DFT results

## orthorhombic Cu₂SnTe₃ [Imm2, no. 44], +1.6% (001) biaxial strain, out-of-plane dimension fixed
HSE06 results
energy relative to the unstrained cell: 4.707 meV/atom
mean in-plane stress, positive in tension: 1.565 GPa

## CoPdAgIn [Pmmm], +4.5% shear strain between [001] and [010]
HISS results
density of states within about 0.2 eV of the Fermi level: 0.283 states/eV per atom
spin polarisation near the Fermi level: -1.78 %
largest spin moment on one atom: 2.013 μB
energy relative to the unstrained cell: 5.043 meV/atom
shear stress: 2.273 GPa

## tetragonal Ir₂ZnZr [I4/mmm, no. 139]
PBEsol results
density of states within about 0.4 eV of the Fermi level: 0.236 states/eV per atom
highest zone-centre vibration of the computed cell: 242.3 cm⁻¹

## orthorhombic Hf₂NiSi₂ [Immm, no. 71]
PBEsol+DMFT results
largest lasting moment of a d shell in the paramagnet: 0.052 μB
largest instantaneous moment of a d shell: 1.009 μB
mass enhancement of the quasiparticles: 1.079

## triclinic Ag₂Zn₂AlGaSe₆ [P1, no. 1]
r2SCAN50 results
volume: 23.9 Å³ per atom

## trigonal Zn₈S₅Te₃ [P3m1, no. 156]
r2SCAN results
hole mass (harmonic mean over directions): 0.325 m_e

## cubic potassium gallium hydride [F4̄3m, no. 216]
GAM results
lowest optical phonon at the zone centre (negative if imaginary): -267.2 cm⁻¹
mean electronic relative permittivity: 2.576
long-wavelength refractive index (mean over directions): 1.605
birefringence (extraordinary less ordinary index): 0.000

## monoclinic Ge₅C [P2₁, no. 4], uniaxially strained by +3% along [010]
r2SCAN results
longest distance from C to its first shell of neighbours: 2.149 Å
mean transverse strain: -1.710 %